Al, substitutional vanadium adjacent to a monovacancy, in the lowest form on its migration path / RPBE / local moment on the solute 0.8 μB / change in the total moment from the defect 0.8 μB
hcp Co, substitutional Cd (Cd_Co) / GGA-PBEsol / local moment on the solute 0.0 μB / change in the total moment from the defect -2.5 μB